First-principles data

formula, symmetry, case, theory, remark, workfunction [eV], observed
Pt(501) slab, "Fm-3m, cubic", unreconstructed (100) vicinal, RPBE on rescaled PBEsol geometries, not checked against measurements, 5.35, "Pt (Fm-3m): work function 5.64 eV (polycrystal, photoelectric effect)"
Ni, "Fm-3m, cubic", "crystal surface cut parallel to the (7 -1 1) plane, unreconstructed (100) vicinal", r2SCAN+rVV10 on rescaled PBEsol geometries, not checked against measurements, 4.85, -